Calculated properties

Within DD-r²SCAN, Os<sub>Ga</sub> in GaN (lowest formation energy configuration for each q) (remark: not checked against measurements) is found to have a defect relaxation volume in charge state +2 at E<sub>F</sub> = E<sub>VBM</sub> of 5.0 Å³, a charge-state +2 relaxation volume, Fermi level pinned to the conduction band edge of 17.1 Å³, a rate of change of the formation energy with equibiaxial tensile strain in (001), charge +2, Fermi level at the top of the valence band of -185 meV/%, a minimum ∂E<sub>form</sub>/∂ε over orientations, uniaxial tension along [100] with lateral relaxation, charge state +2, Fermi level at E<sub>v</sub> of -69 meV/% and a maximum strain derivative of the defect formation energy over orientations, uniaxial tension along [100], charge state +2, Fermi level at the VBM of -59 meV/%.
An O atom (bonded to 3 Hf at 2.05 to 2.21 Å; 3.1 Å from the defect's centre; 3.4 Å into the amorphous HfO2 from the interface) at an O vacancy with added 2 F (charge 0; 1.4 Å into the amorphous HfO2 from the interface) in a stack of all-amorphous HfO<sub>2</sub>-on-InGa<sub>3</sub>Zn<sub>2</sub>O<sub>8</sub> stack was studied in r²SCAN ΔSCF on HSE06 geometries (remark: atoms' shifts narrowly missed their lab check; one small model of the interface; includes a wider rearrangement of the stack), where its O 1s BE shift (reference: mean peak position inside the amorphous HfO<sub>2</sub>, defect absent) equals -0.47 eV.
the reaction MoO2(acac)2* + H* → MoO2(acac)* + Hacac* on Mo(321) (Hacac: acetylacetone (enol), acac: acetylacetonate) was studied in optB88-vdW//rev-vdW-DF2 (remark: this method puts whole depositions too far uphill), where its ΔE<sub>rxn</sub> (species adsorbed separately) equals -0.48 eV.
gaseous Fe(CO)4(PF3) (name: tetracarbonyl(trifluorophosphine)iron) was studied in binary-encounter-Bethe (BEB) theory on G0W0 levels//ωB97X-D3(BJ) (remark: not checked against measurements), where its electron collisional ionisation rate coefficient in a Maxwellian plasma with kT_e = 2 eV equals 3.7e-16 m³/s, its electron collisional ionisation rate coefficient in a Maxwellian plasma with kT_e = 3 eV equals 2.7e-15 m³/s, its electron collisional ionisation rate coefficient in a Maxwellian plasma with kT_e = 5 eV equals 1.8e-14 m³/s and its electron collisional ionisation rate coefficient in a Maxwellian plasma with kT_e = 10 eV equals 1.1e-13 m³/s.
Within r²SCAN+rVV10, the band of the Hf-Cl stretch of Cl bonded to Hf and La (one mode per cell) at the reacting site after the step HfCl4 → HfCl3* + Cl* on bare hexagonal La2O3(0001) (1.2 nm² cell) (remark: not checked against measurements; other bonds also changed, which the equation doesn't show; the product may have lower forms) is found to have a surface-normal component of the infrared intensity per cell of 0.5 km/mol.
Within harmonic transition-state theory on r²SCAN+rVV10//rev-vdW-DF2, cleavage of Si<sub>3</sub>H<sub>8</sub>* into SiH<sub>3</sub>SiH<sub>2</sub>SiH<sub>2</sub>* + H* on a NbSi<sub>2</sub>(10-12) slab terminated by Si and pre-covered by 7.8 CH<sub>3</sub> per nm² (1.53 nm² surface supercell) (remark: the same calculation in rev-vdW-DF2 missed its lab check on clean surfaces' barriers; the surface itself rearranges; an adsorbed state may be short-lived; may include a further rebuilding of the surface; getting through the layer probably has a higher barrier) is found to have a log10 of the site-normalized backward rate constant in s⁻¹ at unit coverages, 300 °C of 11.0.
Within TASK, an N vacancy with added 2 H near the interface of pseudomorphic Al0.25Ga0.75N on GaN(0001) (Ga-face GaN(0001)/Al<sub>0.25</sub>Ga<sub>0.75</sub>N, interface no. 1, 1.6 Å on the GaN side) (remark: one site in one model; the passivant doesn't stay bonded at the defect; its depth differs with its charge; the same calculation in HSE06 missed its lab check) is found to have a Fermi level position above the GaN VBM where the stable charge state changes between +3 and +1 of 0.51 eV.
Within r²SCAN+rVV10, the reaction O-As(NMe2)2* + H2O → O-As(NMe2)(OH)* + HNMe2 (co-reactant's ligand exchange; following O-H* + As(NMe2)3 → O-As(NMe2)2* + HNMe2; the grafted As is bonded to one O of the surface) on α-cristobalite SiO2(101) with 4.9 single silanols per nm² (1.63 nm² cell) (remark: so low a frequency is only rough) is found to have a lower limit of the transition-state imaginary vibrational frequency of 193 cm^-1.
GeTe (R3m) (polar rhombohedral structure, in biaxial tension in (10-10), equal strains in the plane, free along its normal) was studied in GGA-PBEsol, where its average biaxial true stress at 0.8% equibiaxial strain equals 0.66 GPa, its average biaxial true stress at 2% equibiaxial strain equals 1.50 GPa and its average biaxial true stress at 4% equibiaxial strain equals 2.66 GPa.
removal of the hexamethyldisilazide ligand from AlCl2(hmds) in the gas phase, leaving AlCl2 (hmds: bis(trimethylsilyl)amido) was studied in ωB97M-V//ωB97X-D3(BJ) (remark: not checked against measurements), where its 0 K bond dissociation energy equals 4.94 eV.
A recoiling N atom in Si2N2O (sinoite structure, axes c < b < a, bonded to 3 Si, 200-atom cell at 0 K, kicked along [-0.17 1 -0.64], 54° from pointing at a bonded neighbour, on a line that passes 1.4 Å from the Si atom 1.0 Å ahead) was studied in r²SCAN molecular dynamics, where its maximum kinetic energy of any atom other than the PKA at a recoil energy of 11.9 eV equals 1.0 eV, its maximum kinetic energy of any atom other than the PKA at a recoil energy of 14.3 eV equals 1.2 eV, its maximum kinetic energy of any atom other than the PKA at a recoil energy of 15.7 eV equals 1.6 eV and its maximum kinetic energy of any atom other than the PKA at a recoil energy of 17.2 eV equals 1.1 eV.
the rupture of the Si–N bond of Si(NH<sub>2</sub>)(OH)<sub>2</sub>-NH<sub>2</sub> (a molecular model of silicon nitride) by the HF<sub>2</sub>⁻ anion together with the NH<sub>4</sub>⁺ cation in water (reactants plus 3 explicit H2O, preformed etchant complex conc. 1 M, associative mechanism) was studied in ωB97M-V/SMD//B3LYP-D4 (remark: this method missed its lab check; the change with temperature is unreliable; ωB97M-V's Si-N barriers are far below those from measured etch rates), where its Gibbs energy of activation at 80 °C taken as the largest increase from the reactants or any preceding minimum equals 36.1 kJ mol⁻¹ and its log10 of the Eyring rate constant per bond (s⁻¹) at 80 °C and 1 M preassociated etchant equals 7.5.
Within ωB97M-V//ωB97X-D3(BJ), the gas-phase dissociative electron attachment e⁻ + La(NHMe)3 → La(NHMe)2 + NHMe⁻ (remark: not checked against measurements) is found to have a 0 K thermochemical limit for the reaction of 3.36 eV.
Within r²SCAN + T-matrix and Boltzmann transport, Nb on Ga's site in ZnInGaO4 (R3m) (ordered model, charge +2, no free-carrier scattering, 1e20 defects/cm³, 300 K, relaxation-time approximation) (remark: this method missed its lab check on dopants that give free carriers; the defect's scattering is probably a little low; the real, disordered material conducts heat much less well) is found to have a MFP at the 50% point of the phonon thermal conductivity accumulation function of 200 nm.
Fe<sub>Mg</sub> in MgO (net spin moment: 5 μB for charge +1, 4 μB for charge 0) was studied in DD-r²SCAN (remark: the carrier changes its orbital on the way; from an extrapolated curve; such barriers missed their lab check, and real ones can be far lower), where its classical activation energy for electron capture at charge +1, from the CC diagram equals 1.93 eV.
An O atom (bonded to 1 In and 2 Ga at 1.85 to 2.10 Å) in amorphous multicomponent oxide with In, Ga and Zn cations in a mole ratio of 2:3:1 (defect-free quenched configuration #8) was studied in HSE06 on r²SCAN geometries (remark: such values missed their lab check; a learned potential made the glass), where its ¹⁷O quadrupolar coupling constant C_Q equals 5.11 MHz.
Interstitial Pd in MgZnO2 (Pmc21) (an ordered alloy) was studied in HSE06 hybrid DFT, where its nearest-neighbour Pd–O distance, charge state +3 equals 2.02 Å, its nearest-neighbour Pd–O distance, charge state +2 equals 2.13 Å, its nearest-neighbour Pd–O distance, charge state +1 equals 2.01 Å and its nearest-neighbour Pd–O distance, charge state 0 equals 2.01 Å.
Within DD-PBE0 on HSE06 geometries, S<sub>Si</sub>–Ga<sub>Si</sub> in Si (charge 0, spin 1/2, about C3v symmetry, nucleus: Si with 3 Si at 2.35 Å and 1 S at 2.39 Å, with the most spin, mean of 3 alike) (remark: probably depends on the cell's size) is found to have a local spin population from Voronoi analysis of 0.103 electrons.
the Ga vacancy-H complex in the near-interface region of Si<sub>3</sub>N<sub>4</sub> on polar faces of Al<sub>0.25</sub>Ga<sub>0.75</sub>N (3.2 Å from interface 1 on the Al<sub>0.25</sub>Ga<sub>0.75</sub>N side, metal-face Al<sub>0.25</sub>Ga<sub>0.75</sub>N(0001) in contact with Si<sub>3</sub>N<sub>4</sub>) was studied in r2SCAN meta-GGA (remark: one site in one model; this method missed its lab check), where its N-H bond length, charge state -2 equals 1.030 Å, its ν̃_harm(N-H), charge state -2 equals 3285 cm^-1, its anharmonic N-H stretch wavenumber, charge state -2 equals 3110 cm^-1, its harmonic N-D bond-stretching wavenumber, charge state q = -2 equals 2400 cm^-1 and its anharmonic ν(N-D), q = -2 equals 2307 cm^-1.
CHOH adsorbed on Ir(111) precovered with 7.8 CO per nm² (1.03 nm² cell) was studied in rev-vdW-DF2 (remark: the layer rearranges into a higher form than its reference, and a lower one may exist), where its net Bader charge of the adsorbate equals 0.15 e, its work-function difference between the surface with and without the adsorbate equals -0.18 eV and its highest adsorbate normal-mode frequency (harmonic approximation) equals 3285 cm^-1.
Within r²SCAN+rVV10 + harmonic transition-state theory on rescaled rev-vdW-DF2 geometries and vibrations, inward transport of O at the Si-terminated C49-TiSi<sub>2</sub>(021) surface (axes a < c < b, the most weakly bound atom of an adsorbed layer of 9.8 O atoms/nm² (8 per cell), with the others left on the surface, from its most stable site up to 2.37 Å deep to that 2.37 to 4.73 Å deep) (remark: not checked against measurements; the real surface would probably be partly covered by its own adatoms; the layer reconstructs the surface, and other reconstructions may be lower; a whole plane shifted sideways, so it may depend on the slab's size; metastable, as a structure with another adatom moved lies over 1 eV lower) is found to have a log₁₀ rate constant (s⁻¹) at 200 °C of -6.3, a log₁₀ rate constant (s⁻¹) at 300 °C of -2.9 and a log₁₀ rate constant (s⁻¹) at 400 °C of -0.5.
Within PBEsol ΔSCF on r²SCAN+rVV10 geometries, a surface Pt atom (bonded to 9 Pt, and to Br of the adsorbate; level with the adsorbate-free surface's top heavy atom; one of 3 alike) beside reacted HBr (split into Br (on Pt) and H (on Pt)) on clean Pt(111) (adsorption density 0.94 nm⁻²) (remark: other products may be lower) is found to have a Pt 4f7/2 binding energy (referenced to the Fermi level, calibrated to one measured line) of 70.96 eV and a ΔE<sub>B</sub>(Pt 4f7/2) relative to the substrate line of -0.11 eV.
Hf on Si's site next to a vacancy of N in β-Si3N4 (P63/m) (charge -3, on the N site with 3 Si at 1.73 to 1.74 Å, atom: Si with 3 N at 1.82 to 1.84 Å, 1.6 Å from the defect) was studied in r²SCAN ΔSCF (remark: such values missed their lab check; the frozen core may make Si's shifts 10 to 20% too large), where its Si 2p core-level shift relative to the perfect crystal equals -3.45 eV, its Si 2p initial-state CLS vs. defect-free bulk equals -2.86 eV and its final-state term of the Si 2p CLS (referenced to the defect-free bulk) equals -0.59 eV.
the Ir_W defect 3.1 Å beneath the Si-terminated surface of tetragonal WSi<sub>2</sub>(112) was studied in r²SCAN+rVV10 on rescaled rev-vdW-DF2 geometries (remark: the same calculation in rev-vdW-DF2 missed its lab check on pure metals), where its energy to replace one tungsten atom with iridium using the elemental solids as reservoirs equals -0.18 eV and its E<sub>seg</sub> (vs. equivalent site 5.1 Å deep, negative when this site is preferred) equals -0.28 eV.